DFT results

SnGe11Si2 (R3m) (external pressure of 2 GPa) was studied in optB88-vdW, where its calculated band gap equals 0.0 eV.
GaIn6P7 (R3) was studied in SevenNet-l3i5+D3(BJ) (machine-learned potential), where its formation energy equals -0.2 eV/atom.
NiAgAu2In2 (P3m1) was studied in PET-OMat-S (machine-learned potential) (remark: without LO-TO splitting), where its highest zone-center phonon equals 156 cm-1.
Within r²SCAN, InAlPAs (P3m1) is found to have an electron effective mass of 0.13 m_e.
BiYO2Se (Cmcm) (biaxial ε∥ = +2.4%, (100) plane) was studied in rev-vdW-DF2, where its calculated smallest direct gap equals 1.724 eV.
Within HSE06+D3(BJ), C12H16CdN2S8 (C2/m) (remark: doubtful: it includes the strain energy of another functional's geometry) is found to have a formation energy of 0.0 eV/atom.
Within PET-OMat-S (machine-learned potential), ordered Ga0.5Al0.5As0.5Sb0.5 (Pmc2_1) is found to have a formation energy of -0.2 eV/atom.
Within r²SCAN, Mo4CrMn3 (P4/mmm) (+2% biaxial strain in the (001) plane) (remark: doubtful) is found to have a lattice constant a of 3.094 Å, a lattice constant c of 11.97 Å, a density of 8.701 g/cm³, a mean distance to the nearest neighbour of 2.640 Å, a shortest distance from Cr to its first shell of neighbours of 2.623 Å and a longest distance from Cr to its first shell of neighbours of 2.623 Å.